First-principles data

HSE06 gives the (010) surface of monoclinic Ca6S5 (space group C2/m, No. 12) (11.9 Å thick film) a calculated smallest direct gap of 1.526 eV. r2SCAN gives monoclinic InGaAl2BSb5 (space group Cm, No. 8) (remark: doubtful: the gap is so narrow that the bands may be inverted) a hole mass (harmonic mean over directions) of 0.103 m_e. PBEsol predicts that the P_As defect in hexagonal EuAuAs (space group P63/mmc, No. 194) (1/8 substitution) has a lattice constant a of 4.395 Å, a lattice constant c of 8.018 Å, a mean distance from the doped site to its 3 nearest neighbours of 2.446 Å and a change in volume per atom of -0.730 %. HSE06 predicts that the (11-20) surface of RhTeS2 (space group R-3m) (3.5 Å film) has a calculated band gap of 0.0 eV. r2SCAN predicts that the (101) surface of tetragonal Zr5Mo (space group P4/mmm, No. 123) (9.5 Å thick film) has a mean distance to the nearest neighbour of 2.894 Å, a distance between the film's outermost nuclei of 8.338 Å and a shortest distance between two atoms of 2.639 Å. r2SCAN predicts that the V_Pt^0 defect (next to 3 Al, 5 Cu and 3 Pt) in triclinic Pt4Cu3Al3 (space group P1, No. 1) (supercell of 30 atoms) has a density of states within about 0.4 eV of the Fermi level of 0.369 states/eV per atom. rev-vdW-DF2 predicts that a neutral H interstitial in Ag2SnSb (space group P21/m) (32-atom cell, from the pure elements) (remark: doubtful: it includes the strain energy of another functional's geometry) has a defect formation energy of 0.8 eV. BLYP predicts that the Y_Sb^0 defect in monoclinic K2YSbTe4 (space group P2/m, No. 10) (supercell size: 32 atoms, reference: pure elements) (remark: doubtful: it includes the strain energy of another functional's geometry) has a defect formation energy of -4.0 eV. rev-vdW-DF2 gives a neutral Ge-on-Te antisite in Sc10Ge3Te3 (space group P-62m) (32-atom cell, from the pure elements) (remark: doubtful: it includes the strain energy of another functional's geometry) a defect formation energy of -0.1 eV. r2SCAN predicts that orthorhombic Zr3CP (space group Cmcm, No. 63) has a lattice constant a of 3.478 Å, a lattice constant b of 11.05 Å, a lattice constant c of 8.671 Å, a density of 6.313 g/cm³, a mean distance to the nearest neighbour of 2.376 Å and a mean distance from Zr to its 2 nearest neighbours of 2.314 Å. MACE-MPA-0+D3(BJ) (machine-learned potential) gives monoclinic ordered Sr2Mg0.5Zn0.5As2 (space group Cm, No. 8) a shear modulus (Hill average) of 24.73 GPa, a Young's modulus (Hill average) of 62.82 GPa, a highest zone-centre vibration of the computed cell of 277.2 cm⁻¹, a Poisson's ratio (Hill average) of 0.270, a longitudinal speed of sound in a polycrystal of 4.147 km/s and a transverse speed of sound in a polycrystal of 2.327 km/s. v2-sregTM gives the (010) surface of orthorhombic SrS3 (space group Aea2, No. 41) (4.0 Å thick film) a calculated smallest direct gap of 1.699 eV. r2SCAN+D4 gives the Ga_Al^0 defect (site 2 of 2) in orthorhombic ordered In0.25Ga0.25Al0.5Sb (space group Amm2, No. 38) (supercell size: 32 atoms, reference: pure elements) a defect formation energy of 0.1 eV. PBEsol+DMFT gives rhombohedral Fe3S8 (space group R-3, No. 148) a largest lasting moment of a d shell in the paramagnet of 0.412 μB and a largest instantaneous moment of a d shell of 1.565 μB. HSE06 gives the (110) surface of tetragonal Mg4Au3Ga (space group P4/mmm, No. 123) (4.6 Å thick film) a work function of 4.0 eV. HSE06 predicts that monoclinic In4Al3AsSb6 (space group Cm, No. 8) has a calculated widest gap near the Fermi level of 0.921 eV and a calculated gap between filled and empty levels of 0.921 eV.